{"formula": "ZnSiN₂", "sg": "P-6m2", "xc": "vdW-DF-cx", "density of states within about 0.2 eV of the Fermi level [states/eV per atom]": 0.270, "mean Fermi velocity [10⁵ m/s]": 5.046}
{"formula": "W₅Ta", "sg": "Cmmm", "xc": "rev-vdW-DF2", "density of states within about 0.2 eV of the Fermi level [states/eV per atom]": 0.399}